DFT results

crystal, case, theory, remark, nuclear quadrupole coupling constant C_Q of ⁶⁷Zn [MHz], quadrupolar asymmetry parameter ηQ
amorphous InGaZnO4 (cooled at 270 K/ps), "Zn atom (neighbours O at 1.90, 2.00 and 2.04 Å; H at 1.66 Å; nearest metal Ga at 2.80 Å; 1.66 Å from the defect) at an O vacancy holding one H (charge -1; as H on metal; the missing O was bonded to 1 In and 3 Zn; nearest metals In at 1.6 Å, In at 1.8 Å, Zn at 2.0 Å, Zn at 3.6 Å and In at 3.9 Å)", HSE06 on r2SCAN geometries, "such values missed their lab check; a learned potential made the glass; metals trap two of the electrons, and in HSE06 such forms are almost never as stable as charge +1; includes a lasting rearrangement of the glass", -22.1, 0.43